Simulation summary

MgZnO₂, Pmc2₁ phase, with 6.25% of Zn replaced by In (1.3 × 10^21 cm^-3), ordered alloy, periodic array of neutral dopants, at the undoped r2SCAN lattice, site symmetry m / DFT (r2SCAN) (remark: not checked against measurements) / average In nearest-neighbor distance 2.083 Å / smallest interatomic separation between In and its nearest neighbors (NN) 2.071 Å / longest In nearest-neighbor bond length 2.101 Å / In off-center displacement 0.04 Å / average nearest-neighbor distance of the replaced atom in the undoped crystal 1.982 Å